DFT results

r2SCAN+rVV10 run on C9H8O4S (P-1) finished: avg. Bader vol. (C) = 9.2 Å^3, avg. Bader vol. (H) = 5.0 Å^3, avg. Bader vol. (O) = 16.7 Å^3, avg. Bader vol. (S) = 23.0 Å^3
r²SCAN run on YZrTaN3 (P21/m, No. 11) finished: avg. Bader vol. (Y) = 12.4 Å^3, avg. Bader vol. (Zr) = 11.8 Å^3, avg. Bader vol. (Ta) = 12.9 Å^3, avg. Bader vol. (N) = 12.4 Å^3
r²SCAN run on YMnCo (Imma) finished: avg. Bader vol. (Y) = 15.7 Å^3, avg. Bader vol. (Mn) = 17.1 Å^3, avg. Bader vol. (Co) = 18.4 Å^3
r2SCAN+rVV10 run on La3MgAlTe7 (P63, No. 173) finished: avg. Bader vol. (La) = 23.5 Å^3, avg. Bader vol. (Mg) = 6.5 Å^3, avg. Bader vol. (Al) = 7.8 Å^3, avg. Bader vol. (Te) = 42.5 Å^3
r2SCAN+rVV10 run on C30H22Cl4CuN8O4 (P-1, No. 2) finished: avg. Bader vol. (Cu) = 9.3 Å^3, avg. Bader vol. (C) = 8.8 Å^3, avg. Bader vol. (O) = 15.3 Å^3, avg. Bader vol. (N) = 13.3 Å^3, avg. Bader vol. (H) = 6.3 Å^3, avg. Bader vol. (Cl) = 31.1 Å^3
r2SCAN+rVV10 run on C8H7ClN2 (C2/c, No. 15) finished: avg. Bader vol. (C) = 9.9 Å^3, avg. Bader vol. (H) = 6.3 Å^3, avg. Bader vol. (N) = 16.8 Å^3, avg. Bader vol. (Cl) = 31.4 Å^3
r²SCAN run on RbNdO2 (R-3m) finished: avg. Bader vol. (Rb) = 24.5 Å^3, avg. Bader vol. (Nd) = 17.4 Å^3, avg. Bader vol. (O) = 16.8 Å^3
r²SCAN run on YPtSi (P-6m2, No. 187) finished: avg. Bader vol. (Y) = 14.8 Å^3, avg. Bader vol. (Pt) = 27.9 Å^3, avg. Bader vol. (Si) = 17.1 Å^3
r²SCAN run on HfPtCu4 (F-43m, No. 216) finished: avg. Bader vol. (Hf) = 12.7 Å^3, avg. Bader vol. (Pt) = 20.4 Å^3, avg. Bader vol. (Cu) = 11.6 Å^3
r2SCAN+rVV10 run on C4H12Br4CuN2 (C2/c) finished: avg. Bader vol. (N) = 10.4 Å^3, avg. Bader vol. (H) = 4.9 Å^3, avg. Bader vol. (Cu) = 14.5 Å^3, avg. Bader vol. (C) = 7.7 Å^3, avg. Bader vol. (Br) = 39.5 Å^3
r2SCAN+rVV10 run on Cs2Gd2SeS3 (P3m1, No. 156) finished: avg. Bader vol. (Cs) = 35.8 Å^3, avg. Bader vol. (Gd) = 17.2 Å^3, avg. Bader vol. (Se) = 36.0 Å^3, avg. Bader vol. (S) = 32.7 Å^3
r²SCAN run on Sc8Si3Te4S (R-3m, No. 166) finished: avg. Bader vol. (Sc) = 11.8 Å^3, avg. Bader vol. (Si) = 31.4 Å^3, avg. Bader vol. (Te) = 36.6 Å^3, avg. Bader vol. (S) = 27.7 Å^3
r²SCAN run on Sr2AgIn (P21/m) finished: avg. Bader vol. (Sr) = 24.2 Å^3, avg. Bader vol. (Ag) = 40.4 Å^3, avg. Bader vol. (In) = 48.5 Å^3
r²SCAN run on Cu2O(PO4) (Pnnm, No. 58) finished: avg. Bader vol. (Cu) = 9.3 Å^3, avg. Bader vol. (P) = 2.8 Å^3, avg. Bader vol. (O) = 13.9 Å^3
r2SCAN+rVV10 run on CsK2IBr4 (C2/c, No. 15) finished: avg. Bader vol. (Cs) = 41.5 Å^3, avg. Bader vol. (K) = 23.2 Å^3, avg. Bader vol. (I) = 47.0 Å^3, avg. Bader vol. (Br) = 46.2 Å^3
r2SCAN+rVV10 run on MnHf3Se8 (R-3m) finished: avg. Bader vol. (Mn) = 10.7 Å^3, avg. Bader vol. (Hf) = 12.9 Å^3, avg. Bader vol. (Se) = 31.1 Å^3
r²SCAN run on Ni2Rh (C2/c) finished: avg. Bader vol. (Ni) = 10.6 Å^3, avg. Bader vol. (Rh) = 14.4 Å^3
r²SCAN run on La2Rh4PtGe3 (P-4m2, No. 115) finished: avg. Bader vol. (La) = 20.5 Å^3, avg. Bader vol. (Rh) = 19.3 Å^3, avg. Bader vol. (Pt) = 20.7 Å^3, avg. Bader vol. (Ge) = 16.1 Å^3
r²SCAN run on TiPtAu (P4/nmm, No. 129) finished: avg. Bader vol. (Ti) = 9.3 Å^3, avg. Bader vol. (Pt) = 19.4 Å^3, avg. Bader vol. (Au) = 19.9 Å^3
r²SCAN run on CsK(BH4)2 (R-3m, No. 166) finished: avg. Bader vol. (Cs) = 38.7 Å^3, avg. Bader vol. (K) = 21.6 Å^3, avg. Bader vol. (B) = 4.1 Å^3, avg. Bader vol. (H) = 12.1 Å^3
r²SCAN run on LiHf(CO3)(PO4) (Pmn21, No. 31) finished: avg. Bader vol. (Li) = 3.7 Å^3, avg. Bader vol. (Hf) = 10.2 Å^3, avg. Bader vol. (C) = 3.4 Å^3, avg. Bader vol. (P) = 2.7 Å^3, avg. Bader vol. (O) = 17.9 Å^3
r2SCAN+rVV10 run on BaZn3Sb3 (R-3) finished: avg. Bader vol. (Ba) = 29.4 Å^3, avg. Bader vol. (Zn) = 17.8 Å^3, avg. Bader vol. (Sb) = 40.1 Å^3
r2SCAN+rVV10 run on BaAuSe3 (P21/m, No. 11) finished: avg. Bader vol. (Ba) = 29.1 Å^3, avg. Bader vol. (Au) = 28.5 Å^3, avg. Bader vol. (Se) = 31.6 Å^3
r²SCAN run on Na10O3Br4 (I4/mmm, No. 139) finished: avg. Bader vol. (Na) = 9.5 Å^3, avg. Bader vol. (O) = 21.5 Å^3, avg. Bader vol. (Br) = 44.2 Å^3
r²SCAN run on CdSeO4·H2O (P21/c, No. 14) finished: avg. Bader vol. (Cd) = 14.6 Å^3, avg. Bader vol. (H) = 1.6 Å^3, avg. Bader vol. (Se) = 8.3 Å^3, avg. Bader vol. (O) = 15.7 Å^3
r²SCAN run on NaBrO3 (P213) finished: avg. Bader vol. (Na) = 8.8 Å^3, avg. Bader vol. (Br) = 13.6 Å^3, avg. Bader vol. (O) = 17.3 Å^3
r2SCAN+rVV10 run on C16H12Cl2O2S (P-1, No. 2) finished: avg. Bader vol. (C) = 10.1 Å^3, avg. Bader vol. (H) = 6.5 Å^3, avg. Bader vol. (O) = 16.4 Å^3, avg. Bader vol. (S) = 15.1 Å^3, avg. Bader vol. (Cl) = 30.0 Å^3
r2SCAN+rVV10 run on Ca3Sn2S7 (Ima2, No. 46) finished: avg. Bader vol. (Ca) = 13.9 Å^3, avg. Bader vol. (Sn) = 18.5 Å^3, avg. Bader vol. (S) = 33.8 Å^3
r²SCAN run on Sc4Rh2PtSn (R-3m) finished: avg. Bader vol. (Sc) = 10.7 Å^3, avg. Bader vol. (Rh) = 24.8 Å^3, avg. Bader vol. (Pt) = 27.0 Å^3, avg. Bader vol. (Sn) = 27.0 Å^3
r²SCAN run on BaMgIn2Al (I-4m2) finished: avg. Bader vol. (Ba) = 29.1 Å^3, avg. Bader vol. (Mg) = 8.9 Å^3, avg. Bader vol. (In) = 38.8 Å^3, avg. Bader vol. (Al) = 23.9 Å^3
r²SCAN run on VMnFe2 (P4/mmm, No. 123) finished: avg. Bader vol. (V) = 10.4 Å^3, avg. Bader vol. (Mn) = 11.8 Å^3, avg. Bader vol. (Fe) = 13.3 Å^3
r²SCAN run on tetragonal spinel lithium zinc niobate (P4322, No. 95) finished: avg. Bader vol. (Li) = 3.0 Å^3, avg. Bader vol. (Zn) = 10.6 Å^3, avg. Bader vol. (Nb) = 9.0 Å^3, avg. Bader vol. (O) = 13.6 Å^3